DFT results

We ran HISS on RhTeS2 in C2/m, no. 12 (+0.8% equibiaxial strain in (001)) and found that its wavenumber of the lowest-lying optical phonon at the Brillouin zone centre (negative if imaginary) is -38.50 cm⁻¹.